DFT results

LiZn8InSe7S3 in P2/m | HSE06 | calculated smallest direct gap 2.44 eV
AlTaO4 in I41md | HSE06 | calculated smallest direct gap 4.31 eV | calculated band gap with SOC 4.29 eV